DFT-PBEsol run on LiFeP (space group P4/nmm), neutral P vacancy (VP), 24-atom simulation cell finished: mean outward shift of the defect site's first shell of neighbours = -0.130 Å, largest shift of a host atom = 0.130 Å
DFT-PBEsol run on Ga2Al3As3Sb2 (space group Cm), neutral Sb vacancy (VSb) (next to 4 Al), 30-atom simulation cell finished: mean outward shift of the defect site's first shell of neighbours = -0.472 Å, largest shift of a host atom = 0.555 Å
DFT-PBEsol run on RuCuAl4 (space group I422), neutral Ru on the Cu site (RuCu), 24-atom simulation cell finished: mean outward shift of the defect site's first shell of neighbours = -0.001 Å, largest shift of a host atom = 0.076 Å
DFT (LDA) run on α-cristobalite SiO2 (space group P41212), neutral Si vacancy (VSi), 24-atom simulation cell finished: mean outward shift of the defect site's first shell of neighbours = -0.255 Å, largest shift of a host atom = 0.611 Å
PBE+D3(BJ) run on Sb2Te3 (space group Pnma), neutral Sb vacancy (VSb) (6-fold site), 40-atom simulation cell finished: mean outward shift of the defect site's first shell of neighbours = -0.242 Å, largest shift of a host atom = 1.288 Å
DFT-PBEsol run on Ru3IrO8 (space group C2/m), neutral Ru vacancy (VRu) (site 2 of 2), 24-atom simulation cell finished: mean outward shift of the defect site's first shell of neighbours = 0.187 Å, largest shift of a host atom = 0.275 Å
PBE+D3(BJ) run on Sb4Se3Te3 (space group Pm), neutral Te vacancy (VTe) (site 1 of 6), 40-atom simulation cell finished: mean outward shift of the defect site's first shell of neighbours = -0.137 Å, largest shift of a host atom = 0.342 Å
PBE+D3(BJ) run on InGaS2 (space group P-6m2), neutral Ga vacancy (VGa), 32-atom simulation cell finished: mean outward shift of the defect site's first shell of neighbours = 0.104 Å, largest shift of a host atom = 1.015 Å
DFT-PBEsol run on ZrTi3O8 (space group Pm), neutral O vacancy (VO) (site 3 of 8), 24-atom simulation cell finished: mean outward shift of the defect site's first shell of neighbours = -0.096 Å, largest shift of a host atom = 0.346 Å
DFT-PBEsol run on Ti2NbAl9 (space group C2/m), neutral Nb on the Ti site (NbTi), 36-atom simulation cell finished: mean outward shift of the defect site's first shell of neighbours = 0.011 Å, largest shift of a host atom = 0.018 Å
DFT-PBE run on TlCl (space group Fm-3m), neutral Tl vacancy (VTl), 32-atom simulation cell finished: mean outward shift of the defect site's first shell of neighbours = 0.099 Å, largest shift of a host atom = 0.099 Å
DFT-PBE run on Ni3IrGe2Si2 (space group I4mm), neutral Si-on-Ge antisite (6-fold site), 32-atom cell finished: mean outward shift of the defect site's first shell of neighbours = -0.074 Å, largest shift of a host atom = 0.094 Å